{"compound": "Co2ZrPt2", "space_group": "I4/mmm", "method": "AM05", "remark": "doubtful: it includes the strain energy of another functional's geometry", "E_f [eV atom⁻¹]": -0.3}
{"compound": "Hg3Zn5Te8", "space_group": "P3m1", "method": "PET-OMat-S (machine-learned potential)", "E_f [eV atom⁻¹]": -0.3}
{"compound": "trigonal YGaN2", "space_group": "P3m1, no. 156", "method": "PBEsol", "E_f [eV atom⁻¹]": -0.9}
{"compound": "rhombohedral BeCdSSe", "space_group": "R3m, no. 160", "method": "PET-MAD-S 1.6+D3(BJ) (machine-learned potential)", "E_f [eV atom⁻¹]": -0.9}
{"compound": "HgAuAlO4", "space_group": "R3m", "method": "PBEsol", "E_f [eV atom⁻¹]": -1.0}
{"compound": "Te2Ta2O9", "space_group": "Fdd2", "method": "r2SCAN", "remark": "doubtful: it includes the strain energy of another functional's geometry", "E_f [eV atom⁻¹]": -2.1}
{"compound": "tetragonal ordered Hf0.75Ti0.25S2", "space_group": "I-42m, no. 121", "method": "PBEsol", "E_f [eV atom⁻¹]": -1.3}
{"compound": "hexagonal Ga2AlN3", "space_group": "P63mc, no. 186", "method": "PBEsol", "E_f [eV atom⁻¹]": -0.9}